DFT results

TiMoAs [P-62m]
functional: r2SCAN
nearest neighbours (Mo–As): 2.47 Å
nearest neighbours (Ti–As): 2.70 Å

KHfS₃ [C2/c]
functional: r2SCAN+rVV10
mean Bader basin volume (K): 21.4 Å³
mean Bader basin volume (Hf): 12.5 Å³
mean Bader basin volume (S): 31.4 Å³

C₁₅H₁₅BrN₄ [P2₁/m]
functional: r2SCAN+rVV10
mean Bader charge (C): 0.31 e
mean Bader charge (H): 0.10 e
mean Bader charge (N): -1.33 e
mean Bader charge (Br): -0.77 e

ScMn3Ni8 [P3m1]
functional: r2SCAN
field gradient Vzz (Sc): -0.06 ×10²¹ V/m²
field gradient's asymmetry (Sc): 0.00
quadrupole coupling size (Sc): 0.339 MHz
highest NQR line (Sc): 0.073 MHz

Rb2PbCeS4 [P2/m]
functional: r2SCAN+rVV10
calculated band gap: 0.66 eV

Bi₄NiS₇ [C2/m]
functional: r2SCAN shifted to the HSE06 gap
calculated onset above band gap: 0.13 eV
onset of direct absorption at 10 per μm: 2.36 eV
direct absorption at 589 nm: 4.2 per μm
efficiency of an ideal solar cell 0.5 μm thick by direct absorption: 22.6 %

Ba₂Mg₄AgIn₃ [P-4m2]
functional: r2SCAN
electrons per atom (filled shells, Ba 5p): 6.0
band centre from the Fermi level (filled shells, Ba 5p): -13.86 eV
electrons per atom (filled shells, Ag 4d): 9.9
band centre from the Fermi level (filled shells, Ag 4d): -4.95 eV
electrons per atom (filled shells, In 5s): 1.6
band centre from the Fermi level (filled shells, In 5s): -5.37 eV

Rb3CeSb2Te6 [C2/m]
functional: r2SCAN+rVV10
nearest neighbours (Sb–Te): 3.10 Å
nearest neighbours (Ce–Te): 3.20 Å
nearest neighbours (Rb–Te): 3.59 Å

K₂VO(P₂O₇) [P4bm]
functional: r2SCAN+U shifted to the HSE06 gap
onset of direct absorption at 1 per μm: 5.44 eV
calculated onset above band gap: 1.11 eV
onset of direct absorption at 10 per μm: 7.09 eV
direct absorption at 589 nm: 0.00 per μm
efficiency of an ideal solar cell 0.5 μm thick by direct absorption: 0.0 %

LaAg2O4 [I41/a]
functional: r2SCAN
field gradient Vzz (O): 10.2 ×10²¹ V/m²
field gradient's asymmetry (O): 0.93
quadrupole coupling size (O): 6.32 MHz
highest NQR line (O): 1.69 MHz

BaAg₄Au₈ [I4/mmm]
functional: r2SCAN
colour CIELAB (L*): 86
colour CIELAB (a*): -1
colour CIELAB (b*): 14
colour CIELAB (C*): 15

Sr2YCu2NiO7 [Ima2]
functional: HSE06
calculated band gap: 2.15 eV

ordered PbZr₀.₆Ti₀.₄O₃ [R3m]
functional: r2SCAN
distance to the next valence band: 0.31 eV

Ru₅Ga₄Ge [P4/mmm]
functional: r2SCAN
resistivity times mean free path along worst axis: 9.42 ×10⁻¹⁶ Ω m²

VMnFeGe [F-43m]
functional: r2SCAN
electrons per atom (filled shells, V 3d): 3.9
band centre from the Fermi level (filled shells, V 3d): -2.81 eV
electrons per atom (filled shells, Mn 3d): 6.1
band centre from the Fermi level (filled shells, Mn 3d): -1.86 eV
electrons per atom (filled shells, Fe 3d): 7.1
band centre from the Fermi level (filled shells, Fe 3d): -2.15 eV

TaNb₃Mo [P-1]
functional: r2SCAN
states at Fermi level with spin-orbit coupling: 1.12 per eV per atom